Calculated properties

A C atom (bonded to 3 F and C; C-F 1.31 to 1.43 Å, C-C 1.54 Å) of intact adsorbed hexafluoroacetylacetone (enol) on clean monoclinic HfO₂(001) slab (coverage 0.95 per nm²) was studied in PBEsol ΔSCF on r²SCAN+rVV10 geometries (remark: not checked against measurements; the surface is metastable, as it has a lower form; at best metastable, as a reacted form is lower; a bond of the surface opens; less sure, as electrons probably drifted into a level that the hole pulls down), where its core-level C 1s binding-energy shift (relative to C bonded to 3 F and C in gaseous Hhfac, 1.34, 1.34, 1.34 and 1.52 Å from its heavy neighbours) equals -0.96 eV.
Within r²SCAN ΔSCF on r²SCAN+rVV10 geometries, a C atom (in C4H10N; bonded to 3 H and C; one of 2 alike) of reacted SiH2(NEt2)2 (split into C4H12NSi (on O) and C4H10N (on Si)) on dried non-crystalline SiO₂ with strained, surface-exposed Si and free OH at an areal density of 1.4 nm⁻² (coverage 0.69 per nm²) (remark: not checked against measurements; one small patch, and a learned potential made the glass; the surface is metastable, as it has a lower form; other products may be lower) is found to have a core-level C 1s binding-energy shift (relative to C bonded to 3 H and C in gaseous SiH2(NEt2)2) of 0.02 eV.